{"formula": "O_i near the a-HfO2/a-In2O3 interface", "case": "1.4 Å from interface 1 in a-In2O3, coordinated by 2 In and 1 O in the +2 charge state and by 4 In in the -2 charge state", "xc": "HSE06", "remark": "one site in one model; a metastable level; the glass itself may hold the carrier; not converged with the cell's size; this method missed its lab check", "transition level above valence band of amorphous In2O3 (-1/-2) [eV]": 1.15, "transition level below conduction band of amorphous In2O3 (-1/-2) [eV]": 0.89, "transition level above valence band of amorphous HfO2 (-1/-2) [eV]": 1.42, "transition level below conduction band of amorphous HfO2 (-1/-2) [eV]": 4.13}